ordered In₀.₅Ga₀.₅P (No. 115), lattice fixed to that of InGaAs₂ / HSE06 / calculated minimum vertical band gap: 1.099 eV; vs experiment: unstrained In0.5Ga0.5P (alloy, F-43m): band gap 1.9 eV (298 K, direct, random alloy (disordered Ga/In))
ordered AlP₀.₂₅As₀.₇₅ (No. 38), +2.25% (001) biaxial strain / mBJ / calculated minimum vertical band gap: 1.964 eV
YCdInO4 (R3m) / PBEsol / calculated minimum vertical band gap: 1.019 eV
LuGaO₃ (No. 12) / HSE06@PBE / calculated minimum vertical band gap: 5.042 eV
ZrHfSiO6 (P2), at 0.5 GPa / optB88-vdW / calculated minimum vertical band gap: 4.716 eV
AgAsBr₄ (No. 10), 1 GPa / PBEsol+D3(BJ) / calculated minimum vertical band gap: 0.855 eV
ordered Ga₀.₇₅Al₀.₂₅P (No. 156), +2% uniaxial deformation along [0001], cell otherwise fixed / HSE06@PBE / calculated minimum vertical band gap: 2.404 eV
ordered Ga₀.₇₅Al₀.₂₅As (No. 156) / optB88-vdW / calculated minimum vertical band gap: 0.498 eV; vs experiment: Ga0.75Al0.25As (alloy, F-43m): band gap 1.81 eV (film, 300 K, direct, reflectivity)